Simulation summary

diamond(111) with 1 ML of H (one on each surface C atom), band of the C-H stretch of CH3 bonded to N (3 modes per cell) at the reacting site after the step C-H* + Hf(NMe2)4 → C-Hf(NMe2)3* + HNMe2, cell covering 0.9 square nanometres
functional: r2SCAN+rVV10
remark: the product may have lower forms
harmonic wavenumber (intensity-weighted mean): 3118 cm-1
anharmonic wavenumber (Morse estimate): 2988 cm-1
harmonic wavenumber with D in place of H: 2302 cm-1

solid Fe(C11H16N)2 (C11H16N has SMILES c1cc[c-](CN2CCCCC2)c1), molecular crystal, sp. gr. P21/c, Z(primitive) = 2
functional: rev-vdW-DF2
remark: this method missed its lab check on differences between like compounds
change in zero-point energy on sublimation: -2.5 kJ/mol

amorphous InGaZnO_x (In/Ga/Zn molar ratio 1/3/6), O atom (bonded to 1 Ga and 3 Zn; 2.83 Å from the defect) at an O vacancy holding one H (charge -1; as H on metal; the missing O was bonded to 2 Ga and 2 Zn; nearest metals Zn at 1.8 Å, Zn at 2.2 Å, Ga at 2.7 Å, Ga at 3.1 Å and Ga at 3.4 Å)
functional: LAK on r2SCAN geometries
remark: such values missed their lab check; a learned potential made the glass; it may ionize in a larger cell; metals trap two of the electrons, and in HSE06 such forms are almost never as stable as charge +1; the sign means little, as η is near 1
quadrupole coupling C_Q of ¹⁷O: -2.01 MHz

Cl adatom on Pd(100)
functional: RPBE
remark: the same calculation in r2SCAN+rVV10 missed its lab check on barriers; the slab's magnetism may be an artefact
hopping diffusion barrier in the easiest direction: 0.064 eV

gallium nitride, lithium–boron complex (Li_i–B_Ga), charge +1, Cs symmetry, local vibrational mode: the 2nd highest of 9
functional: DFT (r2SCAN)
remark: may lie within the host's longitudinal optical band
share of the mode's kinetic energy (on an N 1.79 Å from the defect's B): 0.33
share of the mode's kinetic energy (on the defect's Li): 0.31
share of the mode's kinetic energy (on the defect's B): 0.08
share of the mode's kinetic energy (on an N 1.58 Å from the defect's B): 0.07
angle of the motion from the c axis (for the defect's Li): 66 degrees

BAs (space group F-43m) doped with Si to 1.1×10²¹ cm⁻³ (3.12% substitution of B), neutral dopants in a periodic supercell, undoped r2SCAN lattice parameters, without SOC
functional: TASK on r2SCAN geometries
remark: not checked against measurements
Fermi level above the conduction band edge (undoped host with as many electrons in rigid bands): 0.313 eV
density of states at the Fermi level (undoped host with as many electrons in rigid bands): 6.2e+21 per eV per cm³

reaction H3PO4 + ZrF3(OSi(OH)3) → ZrF3(OP(O)(OH)2) + Si(OH)4 in aqueous solution, in pure water, 1 M undissociated molecules, continuum solvation only
functional: DLPNO-CCSD(T)/CBS//B3LYP-D4 plus ωB97M-V/SMD solvation
remark: checked against only a few measurements
Gibbs energy of reaction at 25 °C: -5.3 kJ/mol

rock salt AlN with Li on 8.33% of the cation sites and P on 8.33% of the cation sites, stress-free, one quasi-random Al40Li4P4N48 cell
functional: DFT (LDA)
remark: the same calculation in HSE06 missed its lab check
calculated band gap (counting any defect levels): 2.40 eV

AlAs8Ga7 (F-43m, #216), iron-for-gallium substitution (FeGa), site 24g of an ordered alloy, 4 As neighbours, ⟨d⟩ = 2.46 Å
functional: hybrid DFT (HSE06)
remark: spin-orbit coupling matters here, and is left out; less sure for a partly filled d or f shell; this method missed its lab check
transition level above valence band (0/-1): 0.42 eV
transition level below conduction band (0/-1): 1.06 eV

clean β-Ga2O3(010) surface, reacted NF3 (split into NO (with O from the slab, with no bond to the surface) and 3 × F (on Ga)), surface coverage 0.73 nm⁻²
functional: r2SCAN on r2SCAN+rVV10 geometries
remark: the surface is metastable, as it has a lower form; other products may be lower
shift of the vacuum level by the adsorbate (relative to the adsorbate-free surface): -0.43 eV

the reaction HfH(NH2)CpCl* → Hf(NH2)CpCl* + H* on Hf/N-terminated HfN(100)
functional: RPBE//rev-vdW-DF2
activation barrier from the adsorbed reactant: 0.96 eV

HCOOH* decomposition to CHOH* and O* on the (111) face of rhodium carrying 1.3 acetylacetonate groups per square nanometer, 1.57 nm² cell, acac: acetylacetonate
functional: r2SCAN+rVV10//rev-vdW-DF2
remark: the same calculation in rev-vdW-DF2 missed its lab check on clean surfaces' barriers; the barrier may be too high, as the path starts above the reactants' lowest state; the slab's lower magnetic state isn't used; the clean surface's value is doubtful; the clean surface's cell may differ in width
energy of the transition state less that on the clean surface, both relative to the gas: -0.09 eV